Task: estimate the HSEsol result for the Co-Ag-Cu compound Co2AgCu (No. 119) (remark: doubtful: the cells may be in different spin or electronic states, so their differences needn't come from the stated change).
Answer: net magnetization 0.99 μB/atom

Q: What does DFT (PBEsol) give for the Pd-Ni compound Pd2Ni (No. 139) (spins alternating (110) planes)?
A: The net magnetization is 0.00 μB/atom.